First-principles data

Q: What does PBEsol + spin-orbit coupling give for Au2Th [P6/mmm]?
A: The plasma frequency is 4.5 eV, the Fermi velocity v_F (rms) is 0.57 ×10⁶ m/s, the logarithmic moment ω_ln of the Eliashberg function is 7.8 meV, the α²F(ω)/ω-weighted RMS phonon energy is 9.4 meV, the λ⟨(ħω)²⟩ is 33 meV² and the phonon energy ħω where cumulative λ(ω) reaches λ/2 is 9.2 meV.

Q: What does r²SCAN + spin-orbit coupling give for holes in BiInPd2Zr2 [I-42d] (remark: The undoped crystal's own electrons and holes change the coefficient by 10 μV/K or more up to 10¹⁹ per cm³ at 600 K and up to 10²⁰ at 900 K, and the second set's often at heavier doping and lower temperature too. Those values, of which some even have their sign reversed, hang on the gap, and on giving electrons and holes the same relaxation time. HSE06 gives these bands a gap of 0.56 eV)?
A: The thermopower S with 1e+18 carriers/cm³ at 600 K is -6 μV/K, the thermopower S with 1e+19 carriers/cm³ at 600 K is 421 μV/K, the thermopower S with 1e+20 carriers/cm³ at 600 K is 294 μV/K and the thermopower S with 1e+21 carriers/cm³ at 600 K is 124 μV/K.